{"compound": "aqueous cleavage of the Si-O bond of Si((CH2)3NH2)(OH)2-OSiH3 (a cluster model of a low-k film or a silane's monolayer) by water", "system": "3 further explicit waters, in pure water, associative path", "method": "ωB97M-V/C-PCM//B3LYP-D4", "remark": "this method missed its lab check", "ΔG‡ at 25 °C (maximum rise in G from the reactants or any prior minimum) [kJ/mol]": 63.3, "log10 of the Eyring rate constant per bond (s⁻¹) in pure water at 25 °C": 1.7}